DFT results

Al4InAsSbP3 (No. 8); r2SCAN+D3(BJ) (remark: doubtful); electron effective mass: 0.35 m_e
SiGe3C6 (No. 8); GFN1-xTB (tight binding); electron effective mass: 0.99 m_e
VInCsCl6 (No. 149); r2SCAN+rVV10 (remark: not the ground state); electron effective mass: 0.91 m_e
C3NH5Br (No. 2), isolated sheet, 1 layer thick; HSE06+D3 (remark: doubtful); electron effective mass: 2.04 m_e